With r2SCAN+U, by a search for non-collinear orders, we obtain for Fe4Mo2O9 (iron molybdenum oxide) in P-1, triclinic a net moment with spins free to turn of 6.16 μB per formula unit.
Calculations on Sc2RhSb (scandium rhodium antimonide) in Cmcm, orthorhombic with r2SCAN yield a volume of 21.3 Å³ per atom.
Calculations on Fe3Ga2Ge (iron gallium germanide) in P6/mmm, hexagonal with r2SCAN yield a bulk modulus of 117 GPa.
With r2SCAN+U, we obtain for Mn2Cr3O10 (manganese chromium oxide) in P4_2/mnm, tetragonal (remark: the magnetic order is undecided) a net moment of 0.00 μB per atom.
Calculations on Zn5Cr2N7 (zinc chromium nitride) in Cc, monoclinic with r2SCAN yield a shear modulus of 67 GPa and a Young's modulus of 177 GPa.
Calculations on Ir2WO7 in P21/c with r2SCAN+rVV10 yield an energy of formation of -1.45 eV per atom.
With r2SCAN+rVV10, we obtain for CuC5 in P-3m1 an energy of formation of 0.10 eV per atom.
With PET-MAD, harmonic, on a structure that the potential relaxed and DFT didn't, we obtain for Lu2Zn2O5 (lutetium zinc oxide) in C2/m, monoclinic a lowest optical phonon at Γ (negative if imaginary) by a learned potential of 74 cm⁻¹, a highest phonon at Γ without the LO shift by a learned potential of 628 cm⁻¹, a lowest phonon among the waves that double the cell (negative if imaginary) by a learned potential of 43 cm⁻¹, a most imaginary phonon (negative, or 0 if there is none) by a learned potential of 0 cm⁻¹, a top of the phonon spectrum by a learned potential of 647 cm⁻¹ and a mean phonon frequency by a learned potential of 301 cm⁻¹.
With r2SCAN, we obtain for a (121) slab of FeCo2B (iron cobalt boride) in Pnma, orthorhombic a work function of 4.77 eV.
Calculations on the Sr-Ni-Pd compound Sr2NiPd6 in R-3m, rhombohedral (j: 0.1, double counting: fixed, bands: r2scan, kelvin: 600) with r2SCAN+DMFT at 600 K with J = 0.1 eV and a fixed double counting yield a magnetic ions' share of the states at the poorer edge of the gap by DMFT, taken as 0 if there is no gap or a wide band sets it of 0.00 %.
With r2SCAN, we obtain for Sc2InN3 (scandium indium nitride) in Amm2, orthorhombic a density of 5.34 g/cm³, an energy above competing phases of 110 meV/atom, a cohesive energy of 5.51 eV/atom and a states at Fermi level of 0.06 per eV per atom.
Calculations on Li7CdMn6S7Br7 in P3, trigonal with r2SCANh yield a density of 3.21 g/cm³.
With r2SCAN, we obtain for the Cu-In compound Cu6In in P4/mmm, tetragonal a density of 8.64 g/cm³, an energy above competing phases of 27 meV/atom, a cohesive energy of 3.67 eV/atom and a states at Fermi level of 0.31 per eV per atom.
With r2SCAN, we obtain for Cu4HfO4 in P-1 an energy of formation of -1.51 eV per atom.
Calculations on YFe2B2 (yttrium iron boride) in I4/mmm, tetragonal (double counting: fixed, bands: pbesol, kelvin: 600) with PBEsol+DMFT at 600 K with a fixed double counting, paramagnetic yield a paramagnet's gap by DMFT of 0.0 eV, a mass enhancement by DMFT of 1.92, an electronic heat capacity coefficient γ by DMFT, per formula unit of 33.2 mJ/(mol K²), a paramagnet's largest lasting local moment along one axis by DMFT of 0.75 μB and a largest instantaneous local moment along one axis by DMFT of 1.88 μB.
With r2SCAN+U, we obtain for Fe3VO6 (iron vanadium oxide) in Ibca, orthorhombic (remark: the magnetic order is undecided) a largest atomic moment of 3.95 μB and a magnetisation of 0.00 T.
Calculations on the (201) surface of LiSi2O3N in Pc with r2SCAN yield a surface energy of 1.43 J/m².
Calculations on SiOF2 in Ama2, orthorhombic with r2SCAN yield a net moment of 0.00 μB per atom.
With r2SCAN, we obtain for the (010) surface of GeSe2S in Cc (remark: perhaps lowered by a distortion) a surface energy of 0.46 J/m².
Calculations on YZrMn2C2 in P-4m2 with r2SCAN+rVV10 yield a largest atomic moment of 2.70 μB, a magnetisation of 0.00 T, a size of the spin polarisation at Fermi level of 0.00 % and a lead of parallel spins over the best other order of -138 meV per magnetic atom.
Calculations on Y3AlN4 (yttrium aluminum nitride) in I4/mmm, tetragonal with r2SCAN yield a calculated band gap of 0.84 eV.
Calculations on Zr3BN5 in C2/m, monoclinic with r2SCAN yield a net moment of 0.00 μB per atom.
As measured, CsIO3 (phase not stated) has a formation enthalpy of -525.9 kJ/mol (298 K). With r2SCANh, we obtain for CsIO3 in R3m, rhombohedral an energy of formation of -0.99 eV per atom.
Calculations on Cs4ON10(100) in C2, monoclinic with r2SCAN+rVV10 (remark: perhaps lowered by a distortion) yield a surface energy of 0.31 J/m².